Calculated properties

Compound; Space group; System; Method; Remark; Result
γ-dicalcium silicate; -; interstitial H; r2SCAN, against HSE06's band edges; -; "position of the defect's donor level below E_CBM 2.20 eV; acceptor charge transition level referenced to the VBM 3.73 eV; depth ΔE of the deepest defect level from the closer of Ec and Ev 2.20 eV; H⁺ interstitial formation energy at the top of the valence band (chemical potential from H2 gas) -1.81 eV"
Cu2CdSnSeS3; Cm; -; r2SCAN+rVV10; -; total magnetic moment per atom 0.00 μB/atom
AgGaTeS; Cc; -; r2SCAN+rVV10; -; atomic volume 25.3 Å³/atom
ZrHg3; Pm-3m; (100) surface; r2SCAN; on (100), next to Zr; final-state energy for H2O dissociation onto adjacent sites (r2SCAN) -1.77 eV